Computed values

Compound & Space group & Functional & Cell volume per atom [Å3/atom] \\
\hline
Al7As4Sb3 & R3 & HSE & 25.4 \\
Ti$_{3}$GaC & Pm$\bar{3}$m & r²SCAN & 14.3 \\